Calculated properties

Mn$_{5}$Fe$_{3}$ (Cmmm, No. 65); r2SCAN; n(Mn 3d) per atom summed over filled states 5.7; band center ε_3d − E$_{F}$ of occupied Mn states -3.17 eV; n(Fe 3d) per atom summed over filled states 6.8; band center ε_3d − E$_{F}$ of occupied Fe states -2.35 eV